Task: estimate the DFT-r2SCAN result for Ga3IrMg2 (#166).
Answer: permittivity at 633 nm (ε1) -2.9 and permittivity at 633 nm (ε2) 24

Task: estimate the DFT-r2SCAN result for Ga2RaAs2O7 (#155).
Answer: electrons per atom (filled shells, As 4p) 1.7, band centre from the valence band top (filled shells, As 4p) -3.37 eV, electrons per atom (filled shells, O 2p) 5.0 and band centre from the valence band top (filled shells, O 2p) -2.61 eV

Q: What does r2SCAN+rVV10 shifted to the HSE06 gap give for C7H8S3 (#19)?
A: The onset of direct absorption at 1 per μm is 4.43 eV, the computed onset above band gap is 0.02 eV, the onset of direct absorption at 10 per μm is 4.53 eV, the direct absorption at 589 nm is 0.00 per μm and the efficiency of an ideal solar cell 0.5 μm thick by direct absorption is 0.0 %.

Q: What does r2SCAN+rVV10 give for C13H9N5O2 (#2)?
A: The distance to the next valence band is 0.06 eV.